Calculated properties

At the harmonic transition-state theory on rev-vdW-DF2 level, the reaction (CH3)3CNH2* + O* → (CH3)3CNH* + OH* on Mo(110) (remark: this method missed its lab check on barriers; a lower minimum lies just before the saddle) shows a log10 of the forward rate constant in s⁻¹ at 200 °C, per site at unit coverages of 3.8, a log10 of the forward rate constant in s⁻¹ at 300 °C, per site at unit coverages of 5.3 and a log10 of the forward rate constant in s⁻¹ at 400 °C, per site at unit coverages of 6.4.

At the harmonic transition-state theory on rev-vdW-DF2 level, SiCl<sub>4</sub>(ads) → SiCl<sub>3</sub>(ads) + Cl(ads) on MoSi<sub>2</sub>(112) (tetragonal, Si termination, O precoverage 12.1 nm⁻²) (in-plane cell area 1.24 nm²) (remark: this method missed its lab check on clean surfaces' barriers; the surface itself rearranges; the layer has a lower arrangement that the search missed; may include a further rebuilding of the surface) shows a log10 of the rate constant of the forward reaction in s⁻¹ at 200 °C of -1.4, a log10 of the rate constant of the forward reaction in s⁻¹ at 300 °C of 1.1 and a log10 of the rate constant of the forward reaction in s⁻¹ at 400 °C of 2.9.

According to harmonic transition-state theory on RPBE//rev-vdW-DF2, CF<sub>4</sub>* → CF<sub>3</sub>* + F* on Rh(111) has a log10 of the rate constant of the forward reaction in s⁻¹ at 200 °C of -9.0, a log10 of the rate constant of the forward reaction in s⁻¹ at 300 °C of -5.0, a log10 of the rate constant of the forward reaction in s⁻¹ at 400 °C of -2.2, a log10 of the site-normalized backward rate constant in s⁻¹ at unit coverages, 300 °C of -1.9 and a reactive sticking coefficient at 300 °C (log10) of -20.6.

According to harmonic transition-state theory on rev-vdW-DF2, *Ta(CH<sub>3</sub>O)<sub>3</sub>(NH<sub>3</sub>) → *Ta(CH<sub>3</sub>OH)(CH<sub>3</sub>O)<sub>2</sub>(NH<sub>2</sub>) on ε-TaN(10-11) (N-terminated) (remark: this method missed its lab check on barriers; the barrier may be too low, as DFT didn't follow the whole path) has a log10 of the rate constant of the forward reaction in s⁻¹ at 200 °C of 0.9, a log10 of the rate constant of the forward reaction in s⁻¹ at 300 °C of 3.2, a log10 of the rate constant of the forward reaction in s⁻¹ at 400 °C of 4.8 and a lg(k<sub>rev</sub>/s⁻¹) at 300 °C of 7.7.

At the harmonic transition-state theory on r2SCAN+rVV10//rev-vdW-DF2 level, the reaction RuO4* → RuO3* + O* on Ru(0001) precovered with 5.9 NH per nm² (1.02 nm² cell) (remark: the same calculation in rev-vdW-DF2 missed its lab check on clean surfaces' barriers; an adsorbed state may be short-lived; may be too fast, as any rise to the separated fragments isn't counted) shows a log10 of the rate constant of the forward reaction in s⁻¹ at 200 °C of 12.9, a log10 of the rate constant of the forward reaction in s⁻¹ at 300 °C of 12.9 and a log10 of the rate constant of the forward reaction in s⁻¹ at 400 °C of 12.9.

According to harmonic transition-state theory on rev-vdW-DF2, TiF<sub>2</sub>* → TiF* + F* on the Si-terminated C54-TiSi<sub>2</sub>(111) surface (remark: this method missed its lab check on barriers) has a log10 of the rate constant of the forward reaction in s⁻¹ at 200 °C of 8.4, a log10 of the rate constant of the forward reaction in s⁻¹ at 300 °C of 9.1, a log10 of the rate constant of the forward reaction in s⁻¹ at 400 °C of 9.5 and a log10 of the site-normalized backward rate constant in s⁻¹ at unit coverages, 300 °C of 9.6.

According to harmonic transition-state theory on optB88-vdW//rev-vdW-DF2, *C<sub>2</sub>H<sub>4</sub> + *O → *CH<sub>2</sub>CH + *OH on Ir(211) (remark: the same calculation in rev-vdW-DF2 missed its lab check on barriers) has a log10 of the forward rate constant in s⁻¹ at 200 °C, per site at unit coverages of -4.6, a log10 of the forward rate constant in s⁻¹ at 300 °C, per site at unit coverages of -1.5, a log10 of the forward rate constant in s⁻¹ at 400 °C, per site at unit coverages of 0.7 and a log10 of the site-normalized backward rate constant in s⁻¹ at unit coverages, 300 °C of -1.8.

According to harmonic transition-state theory on r2SCAN+rVV10//rev-vdW-DF2, CH<sub>3</sub>C(CH)NCHC* → CH<sub>3</sub>C(CH)N* + CHC* on Si-terminated CoSi<sub>2</sub>(111) (remark: the same calculation in rev-vdW-DF2 missed its lab check on barriers) has a log10 of the rate constant of the forward reaction in s⁻¹ at 200 °C of -0.8, a log10 of the rate constant of the forward reaction in s⁻¹ at 300 °C of 1.9, a log10 of the rate constant of the forward reaction in s⁻¹ at 400 °C of 3.8 and a log10 of the site-normalized backward rate constant in s⁻¹ at unit coverages, 300 °C of 1.6.

At the harmonic transition-state theory on r2SCAN+rVV10//rev-vdW-DF2 level, the reaction Ni(iPr-amd)2* → Ni(CH3CH(CH2)NC(CH3)NCH(CH3)CH3)(iPr-amd)* + H* on Al/Ni-terminated NiAl(110) (iPr-amd: N,N'-diisopropylacetamidinate) (remark: the same calculation in rev-vdW-DF2 missed its lab check on barriers) shows a log10 of the rate constant of the forward reaction in s⁻¹ at 200 °C of 6.1, a log10 of the rate constant of the forward reaction in s⁻¹ at 300 °C of 7.2, a log10 of the rate constant of the forward reaction in s⁻¹ at 400 °C of 8.1, a log10 of the site-normalized backward rate constant in s⁻¹ at unit coverages, 300 °C of -1.4 and a reactive sticking coefficient at 300 °C (log10) of 0.0.

According to harmonic transition-state theory on RPBE//rev-vdW-DF2, breakdown of CHOH already adsorbed on Al-terminated θ-CuAl<sub>2</sub>(001) into co-products CH* and OH* has a log10 of the rate constant of the forward reaction in s⁻¹ at 200 °C of 10.5, a log10 of the rate constant of the forward reaction in s⁻¹ at 300 °C of 11.0, a log10 of the rate constant of the forward reaction in s⁻¹ at 400 °C of 11.4 and a log10 of the site-normalized backward rate constant in s⁻¹ at unit coverages, 300 °C of -4.4.

At the harmonic transition-state theory on optB88-vdW//rev-vdW-DF2 level, Al(N(CH<sub>3</sub>)<sub>2</sub>)2F* → Al(N(CH<sub>3</sub>)<sub>2</sub>)F* + N(CH<sub>3</sub>)<sub>2</sub>* on the Al/Co-terminated CoAl(110) surface (remark: the same calculation in rev-vdW-DF2 missed its lab check on barriers; the barrier may be far too high, as the path may not begin at the reactant's lowest pose) shows a log10 of the rate constant of the forward reaction in s⁻¹ at 200 °C of 5.3, a log10 of the rate constant of the forward reaction in s⁻¹ at 300 °C of 6.5, a log10 of the rate constant of the forward reaction in s⁻¹ at 400 °C of 7.4, a log10 of the site-normalized backward rate constant in s⁻¹ at unit coverages, 300 °C of 7.6 and a reactive sticking coefficient at 300 °C (log10) of 0.0.